Calculated properties

According to r²SCAN shifted to the HSE06 gap, GeP₂Zn [P-4m2] has an ordinary refractive index at 589 nm of 3.55 and an index of refraction along c at a wavelength of 589 nm of 3.60. When GeP2Zn (I-42d) is measured, the refractive index is 3.0788 (single crystal, at 10000 nm, in the basal plane) and the refractive index is 3.2954 (at 1000 nm, along c).

At the r²SCAN+rVV10 shifted to the HSE06 gap level, C₈H₈Cl₂N₄ [P-1] shows a refractive index at 589 nm nearly normal to the bc plane of 1.56, a n (λ = 589 nm, E at 27° to c) of 1.94 and an index of refraction at 7° to the b-axis for a wavelength of 589 nm of 2.01.

At the r²SCAN+rVV10 shifted to the HSE06 gap level, ZnGa2Te3S [P1] shows an index of refraction at 53° to the b-axis for a wavelength of 589 nm of 3.11, an index of refraction at 43° to the b-axis for a wavelength of 589 nm of 3.33 and a n (λ = 589 nm, E at 44° to c) of 3.43.

According to r²SCAN+rVV10 shifted to the HSE06 gap, CsMgSbTe₃ [Cmc2₁] has a refractive index along the a axis at 589 nm of 4.53, a refractive index for 589 nm light polarised parallel to the b-axis of 3.56 and an index of refraction along c at a wavelength of 589 nm of 4.38.

According to r²SCAN+rVV10 shifted to the HSE06 gap, BiS₄U [P2/m] has a refractive index along the a axis at 589 nm of 2.57, a refractive index for 589 nm light polarised parallel to the b-axis of 3.09 and an index of refraction along c at a wavelength of 589 nm of 3.22.

According to r²SCAN shifted to the HSE06 gap, CaCs₂O₆Se₂ [R-3m] has an ordinary refractive index at 589 nm of 1.82 and an index of refraction along c at a wavelength of 589 nm of 1.69.

At the r²SCAN+U shifted to the HSE06 gap level, Cs2RbV3F12 [P-1] shows a n (λ = 589 nm, E at 11° to c) of 1.52, an index of refraction at 20° to the b-axis for a wavelength of 589 nm of 1.52 and a refractive index at 589 nm nearly normal to the bc plane of 1.56.

At the r²SCAN+rVV10 shifted to the HSE06 gap level, C28H22Cl4N2Pt [P-1] shows an index of refraction at 50° to the b-axis for a wavelength of 589 nm of 1.80, a n (λ = 589 nm, E at 40° to c) of 1.87 and an index of refraction at 40° to the b-axis for a wavelength of 589 nm of 1.96.

At the r²SCAN+U shifted to the HSE06 gap level, tungsten bronze-type CeK₂O₁₅Ta₅ shows an ordinary refractive index at 589 nm of 2.08 and an index of refraction along c at a wavelength of 589 nm of 2.10.

According to r²SCAN shifted to the HSE06 gap, K₃Mg₂PaS₆ [C2/m] has a refractive index at 589 nm normal to the ab plane of 2.13, a refractive index for 589 nm light polarised parallel to the b-axis of 2.24 and a refractive index along the a axis at 589 nm of 2.25.

At the r²SCAN shifted to the HSE06 gap level, CuPr₂S₅Tm [Cmc2₁] shows a refractive index along the a axis at 589 nm of 2.63, a refractive index for 589 nm light polarised parallel to the b-axis of 2.94 and an index of refraction along c at a wavelength of 589 nm of 2.61.

At the r²SCAN shifted to the HSE06 gap level, Li₂PaS₆Y₂ [C2/m] shows a RI at 589 nm (close to the ab-plane normal) of 2.20, a real part of the refractive index at 589 nm with the electric field 4° off the a axis of 2.59 and a refractive index for 589 nm light polarised parallel to the b-axis of 2.59.